Computed values

crystal; case; method; remark; result
amorphous mixed oxide of indium, gallium and zinc in the atomic proportions 3:2:1; "O atom (bonded to 2 In and 1 Ga; to 2 In, 1 Ga and 1 Zn without the defect; 2.59 Å from the defect) at an O vacancy holding one H (charge -1; as H on metal; the missing O was bonded to 1 In, 1 Ga and 1 Zn; nearest metals In at 1.7 Å, Ga at 1.8 Å, Ga at 2.7 Å, Ga at 3.1 Å and In at 3.7 Å)"; HSE06 on r²SCAN geometries; "such values missed their lab check; a learned potential made the glass; metals trap two of the electrons, and in HSE06 such forms are almost never as stable as charge +1; includes a lasting rearrangement of the glass"; C_Q(¹⁷O) 4.94 MHz
rutile germanium dioxide; (V_O + F_O) complex, charge 0, spin 1/2, about C2v symmetry, nucleus: O with 3 Ge at 1.84 to 1.99 Å, 1.99 Å from the atom with the most spin, mean of 4 alike; HSE06; -; site-projected net spin of p character (PAW sphere) 0.035 electrons